Calculated properties

crystal, space group, case, method, remark, result
HfMoGe, Pnma, +1.5% biaxial strain in the (100) plane, SevenNet-l3i5 (machine-learned potential), -, lowest optical phonon frequency at Γ (imaginary shown as negative) 68.82 cm-1
ZnInGaTe3S, P1, -, r²SCAN, -, average electron effective mass 0.24 m_e
monoclinic RhPt5, C2/m, -, HSEsol, -, mean atomic volume 14.5 Å³/atom
TaW2Mo, Immm, at 16 GPa, LDA, -, D(E) averaged from about 0.2 eV below to about 0.2 eV above E_F 0.389 states/eV per atom; mean Fermi speed 8.286 10⁵ m/s
vacancy-ordered double perovskite Cs2ZrBr6, -, -, r2SCAN+D3(BJ), without LO-TO splitting, maximum zone-center phonon frequency (no LO-TO splitting) 226 cm-1
tetragonal Ti4RhAg, P4/mmm, -, PBEsol, -, bulk modulus B 146 GPa
monoclinic ZnSeF, C2, +0.8% (001) biaxial strain, r²SCAN, -, mean atomic volume 21.3 Å³/atom
tetragonal ordered Cs0.5Rb0.5I, P4/mmm, -, SCAN+rVV10, -, mean atomic volume 44.5 Å³/atom